Calculated properties

## Zr3N4 in Pnma
rev-vdW-DF2 results
shortest N-N distance: 2.661 Å
shortest N-Zr distance: 2.071 Å
shortest Zr-Zr distance: 3.048 Å

## Σ3 (110) twist grain boundary in rock-salt ZrN
r2SCAN results
shortest N-N distance: 3.01 Å
shortest N-Zr distance: 2.13 Å
shortest Zr-Zr distance: 3.10 Å

## Σ3 (22-1)/(001)[1-10] asymmetric tilt grain boundary in rock-salt TiN
r2SCAN results
shortest N-N distance: 2.86 Å
shortest N-Ti distance: 1.97 Å
shortest Ti-Ti distance: 2.87 Å

## (224̄7) twin in WC-type TaN
r2SCAN results
remark: a lower structure may exist
shortest N-N distance: 2.60 Å
shortest N-Ta distance: 1.95 Å
shortest Ta-Ta distance: 2.72 Å

## epsilon-Ti2N in P42/mnm
rev-vdW-DF2 results
shortest N-N distance: 3.021 Å
shortest N-Ti distance: 2.069 Å
shortest Ti-Ti distance: 2.835 Å